Calculated properties

| Compound | Space group | System | measured | Functional | Remark | Result |
|---|---|---|---|---|---|---|
| ordered NiGe$_{0.5}$Si$_{0.5}$ | P2$_{1}$/m, #11 | - | - | SevenNet-0 (machine-learned potential) | - | polycrystalline shear modulus in the Voigt-Reuss-Hill approximation 34.58 GPa; isotropic Young's modulus in the Voigt–Reuss–Hill (VRH) scheme 96.19 GPa |
| ordered SnS$_{0.5}$Se$_{0.5}$ | Pmc2$_{1}$, #26 | - | - | rev-vdW-DF2 | - | average volume per atom 26.1 Å³/atom |
| chromium silicon telluride | R-3, #148 | freestanding sheet, 1 ML | - | r²SCAN | - | largest atomic spin magnetic moment 3.002 μB |
| ordered Ge$_{0.375}$Si$_{0.625}$ | P3m1, #156 | germanium-site gallium (GaGe) (site 3 of 3), 1 of 12 replaced | - | PBE | - | theoretical highest occupied to lowest unoccupied eigenvalue gap 0.000 eV; theoretical maximum gap around the Fermi energy 0.208 eV |
| WSiC$_{2}$ | P6$_{3}$mc, #186 | neutral silicon self-interstitial (Si$_{i}$), relative to the pure elements, supercell of 32 atoms | - | PBE | - | ΔE$_{f}$ 1.31 eV |
| 2H-SiC | P63mc | - | band gap 3.2 eV (2H) | HSE06@PBE | - | theoretical maximum gap around the Fermi energy 3.226 eV; theoretical highest occupied to lowest unoccupied eigenvalue gap 3.226 eV |
| Hf$_{3}$Si$_{3}$N$_{8}$ | R3, #146 | nitrogen-site carbon (CN) (next to 3 Si), 1 of 16 replaced | - | HSE06@PBE | doubtful | theoretical maximum gap around the Fermi energy 2.236 eV |
| Si$_{2}$Ge$_{2}$H | - | freestanding sheet, Br substitution at the outermost H sites | - | LDA | - | conduction band minimum below the vacuum level 5.28 eV |